First-principles data

[r²SCAN] monoclinic HfO₂, point defect Lu_Hf, most stable geometry for each charge state (remark: not checked against measurements): lowest principal value of the elastic dipole (positive if it expands the crystal) (charge -1, Fermi level at the valence band top) = 4.6 eV, middle principal value of the elastic dipole (positive if it expands the crystal) (charge -1, Fermi level at the valence band top) = 6.0 eV, highest principal value of the elastic dipole (positive if it expands the crystal) (charge -1, Fermi level at the valence band top) = 10.0 eV
[HSE] 4H-SiC, N_C-V_C pair, most stable geometry for each charge state (remark: not checked against measurements): lowest principal value of the elastic dipole (positive if it expands the crystal) (charge -1, Fermi level at the valence band top) = -26.7 eV, middle principal value of the elastic dipole (positive if it expands the crystal) (charge -1, Fermi level at the valence band top) = 1.8 eV, highest principal value of the elastic dipole (positive if it expands the crystal) (charge -1, Fermi level at the valence band top) = 16.6 eV